DFT results

PBEsol run on (100) FeRuSi surface in Cmcm, thickness t = 3.8 Å finished: work function = 5.11 eV
r2SCAN run on (11-20) Pt3Si6Ti surface in P3m1, thickness t = 7.6 Å finished: work function = 4.82 eV
r2SCAN run on PtSSe3Zr, substitutional indium on the zirconium site in a sheet, sublattice concentration 1/6 (remark: doubtful) finished: work function = 5.80 eV
r2SCAN run on LaSc5Zn4, (101)-oriented film, around 10 Å in thickness, indices relative to the ordered structure's axes, outermost Sc exchanged for Mg finished: work function = 3.58 eV
LDA run on (010) Ag2Al surface in Cm, thickness t = 8.7 Å finished: work function = 4.28 eV
HISS run on (110) Au5In2 surface in C2/c, thickness t = 9.6 Å (remark: doubtful: the cells may differ in a second way, such as a distortion that only some of them made, so their differences needn't come from the stated change) finished: work function = 4.75 eV
LDA run on SnTe3 in P4/nmm, (110) surface, 9.3 Å film finished: work function = 4.63 eV
PBEsol run on (100) Ag2Cu5 surface in I4/mmm, thickness t = 4.1 Å finished: work function = 4.36 eV
r2SCAN run on Nb5AlSn2 in I4/mcm, (101) surface, 6.9 Å film finished: work function = 3.99 eV
r2SCAN run on (010) C4MoTi2W surface in C2/m, thickness t = 6.1 Å finished: work function = 4.14 eV
TM run on Ge3Te4, (001) film, about 12 Å thick finished: work function = 4.73 eV
v2-sregTM run on CuSbSe in Pmn21, (100) surface, 7.7 Å film finished: work function = 4.68 eV
r2SCAN run on NbPd8 in I4/mmm, (100) surface, 16.5 Å film finished: work function = 4.70 eV
MS-PBEl run on AuAg2Sn4 in C2/m, (001) surface, 16.6 Å film finished: work function = 4.04 eV
r2SCAN run on (11-20) In3NiPd surface in P-3m1, thickness t = 6.7 Å finished: work function = 4.39 eV
LDA run on AuPS2, neutral sulfur antisite on the phosphorus site in a sheet, supercell of 32 atoms (remark: doubtful) finished: work function = 5.31 eV
PBEsol run on (11-20) Ga2MgPt2Zn2 surface in R-3m, thickness t = 8.6 Å finished: work function = 4.53 eV
HSE06 run on (001) orthorhombic nickel monosilicide surface in Pnma, thickness t = 5.5 Å finished: work function = 4.30 eV [measured: NiSi (Pnma): work function = 4.84 eV]
HSE06 run on (010) CuLaNiY surface in Amm2, thickness t = 11.3 Å finished: work function = 3.09 eV
PBEsol run on (100) SiV5 surface in Cmmm, thickness t = 4.1 Å finished: work function = 4.66 eV
r2SCAN run on (110) OPdSc3 surface in Cmcm, thickness t = 12.7 Å finished: work function = 3.31 eV
r2SCAN run on MgLaPd4In2 in R-3m, (11-20) surface, 4.5 Å film finished: work function = 3.29 eV
LDA run on V5Cr in Cmmm, (100) surface, 10.4 Å film finished: work function = 4.97 eV
rev-vdW-DF2 run on Mn2Ga2Sn, (0001) film, about 15 Å thick (on the ordered crystal's own axes), with Pb for the outermost Ga finished: work function = 4.25 eV
LDA run on As4Nb5Pd4, (110)-oriented film, ~7 Å thick finished: work function = 4.52 eV
r2SCAN run on Ga2IrSc, (110)-oriented film, around 8 Å in thickness, indices relative to the ordered structure's axes, outermost Sc exchanged for Mg finished: work function = 3.82 eV
SCAN+rVV10 run on (100) MgSn2Y surface in I4/mmm, thickness t = 4.5 Å finished: work function = 3.30 eV
HSE06 run on Hf3Se8Ti, neutral vacant selenium site (site 4 of 4) in a sheet, supercell of 36 atoms finished: work function = 4.76 eV
LDA run on Ta2NbGe2 in P4/mbm, (100) surface, 3.4 Å film finished: work function = 4.71 eV
HSE12s run on (11-20) AlN2SiTi4 surface in P-6m2, thickness t = 4.4 Å finished: work function = 3.45 eV
HSE06+D3(BJ) run on HfTi2VSe8 in P2/m, sheet, 2 layers (remark: doubtful: this k-mesh is coarse for a metal) finished: work function = 6.01 eV
r2SCAN run on Nb3Te8V, substitutional antimony on the tellurium site (next to 2 Nb and 1 V) in a sheet, 4.17% Sb doping (remark: not the ground state) finished: work function = 4.85 eV